Relaxed structures from a DFT study of interstitial B at the Si core of the basal 90° Shockley partial in SiC (P63mc)

They can include metastable forms and reference structures, such as a clean host or a free molecule. Learned potentials proposed many of the starting structures, and made any amorphous part.

The defect in the dipole's cell (BC448Si448, charge -1), relaxed in r2SCAN:
897
Lattice="19.5304 -20.1947 -1.4829 17.7455 20.1947 1.5496 0 0 12.3107" pbc="T T T"
C 7.013 -2.983 -0.083
Si 5.335 -2.256 -0.097
C 19.114 -17.97 -0.003
Si 20.908 -17.346 -0.014
C 20.99 -15.451 0.003
C 15.695 -15.426 0.017
Si 17.466 -14.803 0.014
Si 22.781 -14.826 0.004
C 17.503 -12.908 0.025
C 22.818 -12.921 0.025
Si 15.738 -12.279 0.029
Si 21.044 -12.287 0.026
Si 26.391 -12.311 0.045
C 10.429 -10.421 0.027
C 15.737 -10.398 0.039
C 21.053 -10.392 0.039
C 26.4 -10.395 0.049
Si 13.963 -9.782 0.039
Si 19.272 -9.761 0.041
Si 24.62 -9.746 0.045
C 8.647 -7.957 0.004
Si 10.419 -7.362 0.037
C 31.816 -5.316 0.049
Si 6.935 -4.857 -0.032
C 33.745 -2.812 0.03
Si 31.975 -2.145 0.039
C 13.94 -7.903 0.051
C 19.247 -7.865 0.054
C 24.615 -7.832 0.052
C 29.973 -7.821 0.057
Si 15.694 -7.26 0.057
Si 21.019 -7.232 0.054
Si 26.4 -7.176 0.057
C 10.411 -5.512 0.06
C 15.64 -5.376 0.075
C 20.96 -5.342 0.064
C 26.383 -5.263 0.063
Si 12.137 -4.822 0.079
Si 17.388 -4.728 0.073
Si 22.73 -4.696 0.063
Si 28.177 -4.561 0.055
C 12.081 -2.936 0.124
C 17.269 -2.836 0.086
C 22.601 -2.806 0.067
C 28.165 -2.588 0.051
Si 15.475 -2.219 0.105
Si 20.777 -2.187 0.072
Si 26.193 -2.066 0.096
C 15.243 -0.334 0.129
C 20.535 -0.306 0.067
Si 18.746 0.321 0.082
Si 23.981 0.356 0.099
Si 10.319 -2.41 0.152
C 25.717 -0.245 0.205
Si 13.421 0.278 0.184
C 9.895 -0.576 0.449
C 8.309 -0.561 1.102
Si 7.89 -2.394 1.442
C 2.938 -0.32 1.432
Si 4.763 0.292 1.377
C 4.943 2.183 1.44
Si 6.78 2.768 1.442
Si 18.253 -17.334 1.538
C 23.662 -15.471 1.539
C 18.336 -15.441 1.549
Si 20.115 -14.813 1.546
Si 7.767 -7.356 1.537
C 7.78 -5.499 1.521
C 4.441 -2.878 1.455
Si 2.718 -2.216 1.465
Si 36.692 0.332 1.542
C 6.823 4.677 1.496
Si 10.43 10.444 1.545
C 15.801 12.309 1.538
C 21.1 12.28 1.535
Si 17.585 12.931 1.534
Si 22.872 12.882 1.535
Si 12.243 12.979 1.539
C 17.647 14.823 1.519
C 22.91 14.76 1.514
Si 19.437 15.45 1.51
Si 14.102 15.487 1.525
C 19.56 17.347 1.484
Si 17.817 17.995 1.495
Si 14.834 -14.782 1.557
C 14.86 -12.896 1.566
C 20.155 -12.913 1.562
C 25.491 -12.944 1.577
Si 13.092 -12.277 1.566
Si 18.386 -12.283 1.565
Si 23.715 -12.294 1.569
C 13.089 -10.408 1.574
C 18.389 -10.395 1.578
C 23.726 -10.389 1.58
Si 11.313 -9.812 1.569
Si 16.614 -9.766 1.579
Si 21.942 -9.755 1.58
Si 27.292 -9.744 1.591
C 11.301 -7.949 1.577
C 16.586 -7.876 1.593
C 21.924 -7.854 1.591
C 27.297 -7.819 1.594
Si 13.052 -7.301 1.591
Si 18.349 -7.244 1.595
Si 23.703 -7.211 1.592
Si 29.079 -7.161 1.595
C 13.016 -5.426 1.614
C 18.289 -5.357 1.608
C 23.655 -5.319 1.599
C 29.091 -5.228 1.592
Si 9.542 -4.921 1.6
Si 14.749 -4.753 1.619
Si 20.047 -4.714 1.605
Si 25.436 -4.652 1.602
Si 30.924 -4.651 1.586
C 14.647 -2.86 1.644
C 19.92 -2.823 1.612
C 25.321 -2.771 1.609
C 31.001 -2.756 1.578
Si 18.115 -2.201 1.624
Si 23.457 -2.155 1.607
Si 34.675 -2.184 1.565
Si 29.2 -2.026 1.581
C 17.897 -0.316 1.63
C 23.114 -0.289 1.608
C 34.895 -0.292 1.558
C 29.62 -0.184 1.56
Si 21.359 0.333 1.61
Si 31.402 0.38 1.562
C 10.508 2.085 1.644
C 15.929 2.202 1.629
C 21.228 2.229 1.599
C 31.595 2.272 1.565
C 26.414 2.388 1.585
Si 12.301 2.77 1.638
Si 17.693 2.837 1.61
Si 22.973 2.873 1.589
Si 33.363 2.878 1.561
Si 28.157 2.996 1.573
C 12.236 4.673 1.596
C 17.611 4.726 1.589
C 22.914 4.76 1.577
C 28.178 4.858 1.57
Si 8.628 5.289 1.56
Si 14.02 5.333 1.591
Si 19.378 5.363 1.58
Si 24.662 5.424 1.571
Si 29.946 5.44 1.571
C 8.638 7.222 1.554
C 13.991 7.241 1.571
C 19.338 7.256 1.567
C 24.641 7.297 1.567
C 29.955 7.315 1.577
Si 12.204 7.868 1.566
Si 17.559 7.878 1.567
Si 22.869 7.888 1.564
Si 28.18 7.913 1.574
C 12.207 9.781 1.552
C 17.55 9.77 1.554
C 22.856 9.762 1.555
Si 15.777 10.408 1.551
Si 21.089 10.393 1.551
Si 26.397 10.372 1.562
C 9.557 -3.09 1.663
Si 12.864 -2.261 1.671
Si 16.093 0.308 1.657
Si 26.583 0.506 1.671
C 12.572 -0.378 1.752
Si 10.703 0.185 1.887
Si 7.493 0.206 2.751
C 5.623 -0.361 2.885
Si 6.935 -4.857 3.046
C 7.013 -2.983 2.995
Si 5.335 -2.256 2.981
Si 2.08 0.32 2.982
C 7.687 2.105 2.971
C 2.249 2.212 3.001
Si 4.06 2.826 2.988
Si 5.933 5.334 3.037
Si 22.072 15.419 3.045
C 16.903 17.362 3.039
C 19.114 -17.97 3.074
Si 20.908 -17.346 3.063
C 20.991 -15.451 3.081
C 15.701 -15.421 3.093
Si 17.47 -14.801 3.09
Si 22.781 -14.826 3.082
C 17.505 -12.907 3.102
C 22.818 -12.921 3.103
Si 15.741 -12.275 3.104
Si 21.044 -12.286 3.103
Si 26.391 -12.311 3.123
C 10.429 -10.419 3.106
C 15.738 -10.395 3.115
C 21.053 -10.392 3.117
C 26.4 -10.394 3.127
Si 13.963 -9.781 3.116
Si 19.272 -9.761 3.119
Si 24.62 -9.745 3.122
C 8.647 -7.956 3.082
C 13.94 -7.902 3.129
C 19.247 -7.865 3.131
C 24.615 -7.831 3.13
C 29.973 -7.819 3.134
Si 10.419 -7.362 3.115
Si 15.694 -7.26 3.135
Si 21.019 -7.232 3.132
Si 26.4 -7.174 3.132
C 10.411 -5.511 3.137
C 20.96 -5.342 3.142
C 26.382 -5.26 3.135
C 31.814 -5.314 3.126
Si 22.729 -4.695 3.14
Si 28.175 -4.556 3.13
C 22.598 -2.806 3.146
C 33.742 -2.81 3.107
C 28.16 -2.581 3.125
Si 26.184 -2.061 3.13
Si 31.969 -2.144 3.111
C 32.247 -0.261 3.1
C 25.674 -0.247 3.091
Si 34.041 0.349 3.094
Si 23.955 0.361 3.127
Si 28.726 0.523 3.109
C 34.219 2.24 3.095
C 23.844 2.26 3.126
C 29.005 2.386 3.103
Si 9.544 2.693 3.137
Si 20.344 2.85 3.138
Si 30.762 2.929 3.102
Si 25.558 2.965 3.11
C 9.529 4.628 3.116
C 14.933 4.711 3.135
C 20.269 4.737 3.122
C 25.54 4.833 3.112
C 30.815 4.811 3.108
Si 11.32 5.299 3.127
Si 16.708 5.353 3.126
Si 22.027 5.379 3.115
Si 27.301 5.457 3.108
C 11.311 7.222 3.107
C 16.67 7.252 3.109
C 21.994 7.266 3.106
C 27.294 7.323 3.111
Si 9.532 7.869 3.093
Si 14.885 7.874 3.108
Si 20.219 7.881 3.104
Si 25.52 7.906 3.106
C 9.538 9.791 3.084
C 14.882 9.773 3.093
C 20.207 9.765 3.092
C 25.511 9.769 3.102
Si 13.105 10.42 3.089
Si 18.439 10.402 3.09
Si 23.738 10.38 3.093
C 13.127 12.33 3.079
C 18.458 12.298 3.075
C 23.739 12.255 3.078
Si 14.921 12.946 3.076
Si 20.235 12.916 3.071
C 14.979 14.841 3.064
C 20.292 14.805 3.052
Si 16.781 15.465 3.056
C 15.641 -5.376 3.153
Si 12.137 -4.822 3.157
Si 17.388 -4.728 3.151
C 12.081 -2.936 3.201
C 17.27 -2.835 3.166
Si 10.319 -2.41 3.23
Si 15.476 -2.219 3.184
Si 20.775 -2.185 3.151
C 15.245 -0.334 3.209
C 20.525 -0.305 3.155
Si 18.741 0.321 3.167
C 13.24 2.171 3.188
C 18.59 2.215 3.152
Si 15.014 2.818 3.166
Si 13.421 0.278 3.263
C 9.895 -0.576 3.527
C 8.309 -0.561 4.18
C 4.441 -2.878 4.532
Si 7.89 -2.394 4.52
Si 2.717 -2.215 4.542
C 2.938 -0.32 4.509
Si 4.763 0.292 4.454
Si 26.592 0.497 4.478
C 4.943 2.183 4.517
Si 6.78 2.768 4.52
Si 18.255 -17.332 4.617
C 23.662 -15.471 4.616
C 18.338 -15.439 4.627
Si 14.849 -14.767 4.634
Si 20.117 -14.812 4.624
C 14.867 -12.886 4.643
C 20.156 -12.912 4.64
Si 13.096 -12.274 4.643
Si 18.387 -12.282 4.643
Si 23.715 -12.293 4.647
Si 11.313 -9.811 4.647
Si 7.767 -7.356 4.615
C 7.78 -5.499 4.599
Si 34.675 -2.184 4.64
C 34.895 -0.291 4.629
C 29.65 -0.174 4.64
Si 36.693 0.333 4.617
Si 31.429 0.389 4.639
C 31.61 2.281 4.637
C 26.433 2.378 4.633
Si 33.374 2.883 4.634
Si 28.175 3.012 4.634
C 6.823 4.677 4.574
C 28.181 4.868 4.646
Si 8.628 5.29 4.637
Si 24.661 5.43 4.646
Si 29.953 5.448 4.647
C 8.638 7.222 4.631
C 13.991 7.241 4.649
C 19.338 7.256 4.646
C 24.641 7.301 4.646
Si 12.204 7.868 4.644
Si 17.559 7.879 4.646
Si 22.869 7.89 4.644
C 12.206 9.781 4.63
C 17.55 9.77 4.632
C 22.856 9.763 4.634
Si 10.43 10.445 4.623
Si 15.777 10.408 4.629
Si 21.089 10.393 4.629
Si 26.397 10.373 4.641
C 15.801 12.309 4.616
C 21.1 12.281 4.613
Si 17.585 12.931 4.612
Si 22.872 12.882 4.613
Si 12.242 12.981 4.616
C 17.647 14.823 4.597
C 22.91 14.76 4.592
Si 19.437 15.45 4.588
Si 14.1 15.489 4.602
C 19.56 17.347 4.561
Si 17.816 17.995 4.572
C 18.018 19.89 4.558
C 25.491 -12.944 4.655
C 13.09 -10.406 4.652
C 18.39 -10.394 4.656
C 23.726 -10.388 4.658
Si 16.614 -9.765 4.658
Si 21.942 -9.754 4.658
Si 27.292 -9.741 4.669
C 11.301 -7.948 4.655
C 16.586 -7.875 4.671
C 21.925 -7.852 4.668
C 27.296 -7.814 4.672
Si 13.052 -7.301 4.669
Si 18.35 -7.243 4.673
Si 23.704 -7.209 4.669
Si 29.079 -7.159 4.671
C 13.016 -5.426 4.692
C 18.29 -5.356 4.687
C 23.658 -5.315 4.676
C 29.091 -5.225 4.668
Si 9.542 -4.921 4.678
Si 14.749 -4.754 4.697
Si 20.049 -4.714 4.684
Si 25.437 -4.646 4.67
Si 30.925 -4.648 4.663
C 9.557 -3.09 4.741
C 14.646 -2.861 4.723
C 19.923 -2.822 4.694
C 25.328 -2.764 4.67
C 31.002 -2.751 4.655
Si 12.864 -2.261 4.749
Si 18.117 -2.201 4.705
Si 23.465 -2.153 4.678
Si 29.205 -2.021 4.658
C 17.901 -0.316 4.716
C 23.14 -0.283 4.677
Si 16.095 0.308 4.739
Si 21.374 0.334 4.687
C 10.508 2.085 4.722
C 15.93 2.202 4.709
C 21.232 2.229 4.677
Si 12.301 2.77 4.716
Si 17.694 2.837 4.691
Si 22.975 2.875 4.662
C 12.235 4.673 4.674
C 17.611 4.726 4.669
C 22.915 4.761 4.655
Si 14.019 5.333 4.669
Si 19.378 5.363 4.661
C 29.957 7.32 4.653
Si 28.181 7.915 4.651
C 12.571 -0.378 4.83
Si 10.702 0.184 4.965
Si 7.493 0.206 5.829
C 5.623 -0.361 5.963
C 25.745 -0.252 6.012
C 7.687 2.105 6.048
Si 20.909 -17.345 6.141
Si 6.935 -4.857 6.124
C 7.013 -2.983 6.072
Si 5.335 -2.256 6.058
Si 2.079 0.32 6.059
C 2.249 2.213 6.079
Si 4.06 2.826 6.066
Si 5.933 5.334 6.115
Si 20.235 12.915 6.149
C 14.979 14.841 6.141
C 20.292 14.805 6.13
Si 22.072 15.419 6.123
Si 16.781 15.465 6.133
C 16.902 17.362 6.116
C 19.115 -17.969 6.153
C 20.991 -15.45 6.159
C 15.703 -15.418 6.172
Si 17.472 -14.799 6.17
Si 22.781 -14.826 6.16
C 17.506 -12.905 6.181
C 22.819 -12.92 6.181
Si 15.741 -12.274 6.185
Si 21.045 -12.285 6.182
Si 26.391 -12.31 6.201
C 10.43 -10.42 6.184
C 15.738 -10.395 6.195
C 21.053 -10.39 6.195
C 26.4 -10.393 6.204
Si 13.963 -9.781 6.195
Si 19.273 -9.759 6.197
Si 24.62 -9.743 6.2
C 8.648 -7.956 6.16
C 13.94 -7.902 6.207
C 19.249 -7.863 6.209
C 24.616 -7.827 6.207
C 29.973 -7.819 6.211
Si 10.42 -7.361 6.193
Si 15.694 -7.26 6.213
Si 21.021 -7.229 6.209
Si 26.399 -7.166 6.21
C 10.411 -5.511 6.215
C 15.641 -5.376 6.231
C 20.965 -5.339 6.22
C 31.815 -5.313 6.202
C 26.382 -5.244 6.213
Si 12.137 -4.822 6.235
Si 17.388 -4.728 6.229
Si 22.735 -4.689 6.217
Si 28.18 -4.554 6.206
C 17.269 -2.837 6.244
C 22.613 -2.799 6.226
C 33.745 -2.811 6.184
C 28.17 -2.577 6.201
Si 20.786 -2.186 6.231
Si 26.208 -2.064 6.186
Si 31.976 -2.141 6.187
C 20.556 -0.304 6.241
C 32.27 -0.258 6.177
Si 18.756 0.321 6.25
Si 24.013 0.368 6.181
Si 34.055 0.35 6.171
Si 28.938 0.595 6.178
C 18.597 2.215 6.232
C 34.222 2.242 6.174
C 23.863 2.261 6.196
C 29.07 2.448 6.168
Si 9.544 2.693 6.214
Si 15.014 2.819 6.245
Si 20.353 2.848 6.218
Si 25.569 2.974 6.157
Si 30.809 2.969 6.175
C 9.528 4.628 6.193
C 14.932 4.711 6.213
C 20.273 4.736 6.202
C 25.546 4.834 6.18
C 30.836 4.838 6.185
Si 11.32 5.299 6.205
Si 16.708 5.353 6.204
Si 22.032 5.375 6.195
Si 27.306 5.461 6.184
C 11.311 7.223 6.184
C 16.67 7.252 6.187
C 21.996 7.263 6.185
C 27.297 7.324 6.189
Si 9.531 7.87 6.171
Si 14.884 7.874 6.185
Si 20.221 7.879 6.183
Si 25.521 7.903 6.186
C 9.537 9.793 6.161
C 14.882 9.773 6.171
C 20.208 9.764 6.17
C 25.511 9.767 6.181
Si 13.105 10.42 6.167
Si 18.439 10.402 6.168
Si 23.739 10.38 6.171
C 13.127 12.331 6.156
C 18.459 12.298 6.153
C 23.739 12.254 6.156
Si 14.921 12.946 6.153
C 12.081 -2.936 6.279
Si 10.318 -2.41 6.308
Si 15.475 -2.22 6.262
C 15.243 -0.335 6.287
Si 13.421 0.278 6.341
C 13.24 2.171 6.266
C 9.894 -0.576 6.605
Si 26.864 0.609 7.106
C 8.308 -0.561 7.257
Si 4.762 0.292 7.532
C 4.441 -2.878 7.61
Si 7.89 -2.394 7.598
Si 2.717 -2.215 7.62
C 2.937 -0.319 7.587
C 4.943 2.183 7.595
Si 6.78 2.768 7.598
C 19.56 17.347 7.639
Si 17.816 17.995 7.649
C 18.017 19.891 7.635
Si 18.256 -17.332 7.697
C 23.662 -15.471 7.694
C 18.338 -15.44 7.706
Si 14.841 -14.776 7.713
Si 20.117 -14.812 7.702
C 14.862 -12.893 7.721
C 20.156 -12.912 7.718
C 25.491 -12.943 7.732
Si 13.094 -12.275 7.724
Si 18.387 -12.282 7.722
Si 23.715 -12.292 7.724
C 13.089 -10.407 7.731
C 18.39 -10.393 7.734
C 23.727 -10.387 7.735
Si 11.313 -9.812 7.726
Si 16.614 -9.765 7.737
Si 21.944 -9.752 7.736
Si 27.292 -9.74 7.746
C 11.301 -7.949 7.733
C 16.587 -7.875 7.749
C 21.929 -7.848 7.746
C 27.296 -7.812 7.748
Si 7.767 -7.356 7.692
Si 13.052 -7.301 7.747
Si 23.709 -7.202 7.747
Si 29.08 -7.16 7.748
C 7.779 -5.499 7.677
C 29.094 -5.226 7.745
Si 30.929 -4.65 7.741
C 31.009 -2.753 7.732
Si 34.678 -2.183 7.719
Si 29.221 -2.02 7.731
C 34.901 -0.29 7.71
C 29.7 -0.168 7.725
Si 36.696 0.333 7.696
Si 31.464 0.393 7.721
C 31.613 2.287 7.721
C 26.476 2.375 7.662
Si 22.996 2.863 7.743
Si 33.379 2.887 7.718
Si 28.208 3.03 7.708
C 6.823 4.677 7.652
C 17.611 4.726 7.746
C 22.925 4.751 7.734
C 28.193 4.875 7.724
Si 8.628 5.29 7.715
Si 14.019 5.333 7.747
Si 19.378 5.362 7.738
Si 24.674 5.41 7.73
Si 29.961 5.455 7.724
C 8.638 7.222 7.709
C 13.991 7.241 7.727
C 19.338 7.256 7.724
C 24.646 7.287 7.726
C 29.96 7.324 7.732
Si 12.204 7.868 7.721
Si 17.559 7.879 7.723
Si 22.873 7.884 7.722
Si 28.182 7.914 7.73
C 12.206 9.781 7.707
C 17.551 9.77 7.709
C 22.858 9.759 7.711
Si 10.43 10.445 7.7
Si 15.777 10.408 7.707
Si 21.091 10.391 7.707
Si 26.398 10.373 7.719
C 15.801 12.31 7.693
C 21.101 12.279 7.691
Si 17.586 12.931 7.689
Si 22.872 12.882 7.691
Si 12.243 12.981 7.693
C 17.647 14.823 7.674
C 22.91 14.76 7.67
Si 19.437 15.45 7.665
Si 14.102 15.489 7.679
Si 18.35 -7.243 7.751
C 13.016 -5.427 7.77
C 18.291 -5.356 7.764
C 23.668 -5.302 7.755
Si 9.541 -4.921 7.755
Si 14.749 -4.754 7.774
Si 20.05 -4.714 7.761
Si 25.448 -4.626 7.754
C 9.557 -3.09 7.818
C 14.646 -2.861 7.8
C 19.925 -2.823 7.769
C 25.359 -2.71 7.765
Si 12.863 -2.262 7.826
Si 18.118 -2.203 7.781
Si 23.487 -2.149 7.761
C 17.904 -0.318 7.789
C 23.238 -0.277 7.762
Si 16.096 0.308 7.814
Si 21.421 0.335 7.77
C 10.507 2.085 7.8
C 15.931 2.202 7.786
C 21.25 2.226 7.756
Si 12.3 2.77 7.793
Si 17.696 2.836 7.768
C 12.235 4.674 7.752
C 12.57 -0.378 7.907
Si 10.702 0.184 8.042
B 27.072 0.073 8.908
Si 7.492 0.206 8.906
C 5.622 -0.361 9.041
Si 5.335 -2.256 9.136
Si 2.08 0.32 9.137
C 7.686 2.105 9.126
Si 4.06 2.826 9.143
C 19.115 -17.97 9.232
Si 20.909 -17.346 9.22
C 20.991 -15.451 9.237
Si 17.469 -14.802 9.247
Si 22.781 -14.826 9.238
C 8.648 -7.957 9.237
Si 6.935 -4.857 9.201
C 7.013 -2.983 9.15
C 2.249 2.213 9.157
Si 5.933 5.334 9.192
Si 9.531 7.87 9.248
C 9.537 9.793 9.239
C 14.882 9.773 9.248
C 20.208 9.763 9.248
Si 13.105 10.42 9.244
Si 18.44 10.401 9.245
Si 23.74 10.378 9.249
C 13.127 12.331 9.233
C 18.459 12.297 9.23
C 23.74 12.253 9.234
Si 14.921 12.946 9.23
Si 20.236 12.915 9.226
C 14.979 14.841 9.219
C 20.292 14.804 9.208
Si 22.072 15.419 9.201
Si 16.781 15.465 9.211
C 16.904 17.362 9.194
C 15.698 -15.423 9.25
C 17.504 -12.907 9.258
C 22.818 -12.92 9.258
Si 15.739 -12.278 9.262
Si 21.045 -12.286 9.259
Si 26.391 -12.311 9.278
C 10.429 -10.422 9.261
C 15.737 -10.397 9.272
C 21.053 -10.391 9.272
C 26.4 -10.393 9.281
Si 13.963 -9.782 9.273
Si 19.273 -9.76 9.275
Si 24.62 -9.744 9.277
C 13.94 -7.902 9.285
C 19.249 -7.864 9.287
C 24.616 -7.827 9.285
C 29.973 -7.819 9.289
Si 10.419 -7.362 9.27
Si 15.694 -7.26 9.29
Si 21.021 -7.23 9.287
Si 26.4 -7.169 9.287
C 10.411 -5.512 9.293
C 15.64 -5.377 9.308
C 20.965 -5.34 9.297
C 31.816 -5.314 9.28
C 26.384 -5.245 9.293
Si 12.137 -4.822 9.312
Si 17.388 -4.729 9.306
Si 22.736 -4.69 9.295
Si 28.188 -4.567 9.287
C 17.269 -2.837 9.319
C 22.615 -2.799 9.299
C 33.747 -2.812 9.262
C 28.187 -2.591 9.289
Si 15.475 -2.22 9.338
Si 20.787 -2.188 9.305
Si 26.224 -2.117 9.343
Si 31.979 -2.142 9.269
C 20.562 -0.306 9.304
C 32.278 -0.258 9.263
Si 18.76 0.321 9.318
Si 34.061 0.349 9.254
Si 24.061 0.354 9.325
Si 28.932 0.532 9.28
C 13.24 2.171 9.343
C 18.6 2.214 9.306
C 23.884 2.242 9.281
C 34.223 2.242 9.255
C 29.019 2.397 9.263
Si 9.544 2.693 9.292
Si 15.014 2.818 9.321
Si 20.356 2.847 9.292
Si 25.61 2.895 9.259
Si 30.782 2.945 9.262
C 9.528 4.628 9.271
C 14.932 4.711 9.29
C 20.274 4.734 9.277
C 25.565 4.784 9.258
C 30.821 4.819 9.264
Si 11.32 5.299 9.282
Si 16.708 5.353 9.281
Si 22.034 5.372 9.27
Si 27.309 5.451 9.265
C 11.31 7.223 9.262
C 16.67 7.252 9.264
C 21.996 7.26 9.26
C 27.296 7.317 9.267
Si 14.884 7.874 9.263
Si 20.221 7.878 9.26
Si 25.523 7.902 9.262
C 25.512 9.765 9.257
C 12.08 -2.936 9.356
Si 10.318 -2.41 9.385
C 15.243 -0.335 9.363
Si 13.42 0.278 9.417
C 25.813 -0.262 9.621
C 9.894 -0.576 9.682
C 8.308 -0.561 10.335
Si 4.763 0.292 10.61
C 4.441 -2.878 10.688
Si 7.89 -2.394 10.675
Si 2.717 -2.215 10.698
C 2.938 -0.32 10.665
C 4.943 2.183 10.673
Si 6.78 2.768 10.675
C 6.823 4.677 10.729
C 22.91 14.759 10.747
Si 19.437 15.45 10.743
C 19.561 17.347 10.717
Si 17.817 17.995 10.727
C 18.018 19.891 10.714
Si 18.252 -17.334 10.774
C 23.662 -15.471 10.772
C 18.336 -15.441 10.783
Si 14.835 -14.781 10.791
Si 20.115 -14.812 10.78
C 14.86 -12.896 10.799
C 20.155 -12.913 10.795
C 25.491 -12.944 10.81
Si 13.092 -12.278 10.801
Si 18.385 -12.284 10.799
Si 23.715 -12.293 10.802
C 13.089 -10.409 10.808
C 18.39 -10.395 10.811
C 23.726 -10.388 10.813
Si 11.313 -9.813 10.803
Si 16.613 -9.766 10.814
Si 21.942 -9.755 10.813
Si 27.292 -9.742 10.823
C 11.301 -7.949 10.81
C 16.586 -7.876 10.827
C 21.925 -7.853 10.824
C 27.297 -7.815 10.825
Si 7.767 -7.356 10.77
Si 13.052 -7.301 10.825
Si 18.35 -7.244 10.828
Si 23.704 -7.211 10.826
Si 29.08 -7.163 10.828
C 7.779 -5.499 10.754
C 13.016 -5.427 10.847
C 18.29 -5.357 10.841
C 23.658 -5.317 10.833
C 29.095 -5.23 10.827
Si 9.541 -4.921 10.833
Si 20.049 -4.714 10.838
Si 25.439 -4.656 10.845
Si 30.93 -4.654 10.82
C 19.923 -2.823 10.843
C 31.012 -2.759 10.812
Si 23.471 -2.157 10.846
Si 34.677 -2.184 10.798
Si 29.224 -2.034 10.825
C 23.183 -0.285 10.844
C 34.9 -0.291 10.792
C 29.687 -0.188 10.808
Si 21.398 0.331 10.843
Si 36.695 0.332 10.776
Si 31.448 0.386 10.806
C 21.245 2.226 10.829
C 31.601 2.278 10.801
C 26.44 2.354 10.84
Si 17.695 2.836 10.843
Si 22.993 2.863 10.821
Si 33.37 2.882 10.796
Si 28.172 3.002 10.815
C 12.235 4.674 10.829
C 17.611 4.726 10.822
C 22.924 4.75 10.807
C 28.182 4.858 10.803
Si 8.628 5.29 10.792
Si 14.019 5.333 10.824
Si 19.379 5.362 10.813
Si 24.675 5.404 10.797
Si 29.95 5.443 10.806
C 8.638 7.222 10.787
C 13.991 7.241 10.804
C 19.338 7.256 10.8
C 24.647 7.283 10.796
C 29.956 7.316 10.809
Si 12.204 7.868 10.799
Si 17.559 7.878 10.8
Si 22.873 7.883 10.796
Si 28.18 7.912 10.808
C 12.206 9.781 10.785
C 17.551 9.77 10.787
C 22.858 9.758 10.788
Si 10.43 10.445 10.778
Si 15.777 10.408 10.784
Si 21.091 10.391 10.784
Si 26.398 10.372 10.796
C 15.801 12.309 10.771
C 21.101 12.279 10.768
Si 17.586 12.93 10.767
Si 22.873 12.882 10.768
Si 12.243 12.98 10.771
C 17.647 14.823 10.752
Si 14.103 15.488 10.757
Si 14.749 -4.754 10.851
C 9.557 -3.09 10.896
C 14.646 -2.861 10.877
C 25.333 -2.772 10.864
Si 12.864 -2.262 10.904
Si 18.117 -2.202 10.855
C 17.902 -0.318 10.859
Si 16.095 0.308 10.888
C 10.507 2.085 10.877
C 15.931 2.202 10.862
Si 12.3 2.77 10.871
C 12.571 -0.378 10.985
Si 10.702 0.184 11.12
Si 26.611 0.5 11.123
Si 7.493 0.206 11.984
C 5.623 -0.362 12.118
Si 2.08 0.32 12.215
C 7.687 2.105 12.204
C 2.249 2.212 12.235
Si 4.061 2.826 12.221
C 32.263 -0.263 12.343
Si 34.049 0.348 12.333
Si 28.785 0.528 12.306
C 34.217 2.24 12.332
C 29.011 2.39 12.346
Si 30.766 2.933 12.343
C 9.529 4.628 12.349
C 25.544 4.824 12.344
C 30.816 4.812 12.342
Si 5.933 5.334 12.27
Si 22.032 5.374 12.345
Si 27.303 5.452 12.344
C 11.311 7.223 12.34
C 16.67 7.252 12.342
C 21.996 7.262 12.336
C 27.296 7.318 12.345
Si 9.532 7.87 12.326
Si 14.884 7.874 12.341
Si 20.221 7.879 12.336
Si 25.521 7.899 12.337
C 9.538 9.792 12.316
C 14.882 9.773 12.326
C 20.208 9.764 12.325
C 25.511 9.764 12.333
Si 13.105 10.42 12.322
Si 18.439 10.401 12.323
Si 23.739 10.378 12.326
C 13.127 12.33 12.312
C 18.459 12.297 12.308
C 23.74 12.254 12.311
Si 14.921 12.946 12.308
Si 20.235 12.915 12.304
C 14.979 14.841 12.297
C 20.292 14.804 12.285
Si 22.072 15.419 12.278
Si 16.781 15.465 12.289
C 16.904 17.361 12.272
C 13.24 2.171 12.42
C 18.594 2.215 12.382
C 23.85 2.254 12.367
Si 9.544 2.693 12.37
Si 15.014 2.818 12.398
Si 20.35 2.848 12.368
Si 25.562 2.958 12.364
C 14.932 4.711 12.367
C 20.272 4.736 12.353
Si 11.32 5.299 12.36
Si 16.708 5.353 12.358
C 18.018 19.89 13.793
